First-principles data

1. reaction Rh(acac)(cod)* → Rh(acac)* + cod* on Rh(111) precovered with 3.8 NH per nm², 1.57 nm² cell, acac: acetylacetonate, cod: 1,5-cyclooctadiene: harmonic transition-state theory on r2SCAN+rVV10//rev-vdW-DF2 (remark: the same calculation in rev-vdW-DF2 missed its lab check on clean surfaces' barriers; DFT didn't follow the whole path; the slab's lower magnetic state isn't used; may be too fast, as any rise to the separated fragments isn't counted) log10(k1/s⁻¹), forward step, T = 200 °C -9.9, log10(k1/s⁻¹), forward step, T = 300 °C -5.6, log10(k1/s⁻¹), forward step, T = 400 °C -2.6, decadic logarithm of the reactive sticking coefficient at 300 °C in the absence of blocking by the layer -3.1
2. elementary step *NO → *N + *O on the Si-terminated tetragonal MoSi₂(112) surface: harmonic transition-state theory on optB88-vdW//rev-vdW-DF2 (remark: the same calculation in rev-vdW-DF2 missed its lab check on barriers; the surface itself rearranges) log10(k1/s⁻¹), forward step, T = 200 °C 12.1, log10(k1/s⁻¹), forward step, T = 300 °C 12.3, log10(k1/s⁻¹), forward step, T = 400 °C 12.5, lg(k_rev/s⁻¹) at 300 °C, site-normalised, unit coverages -11.7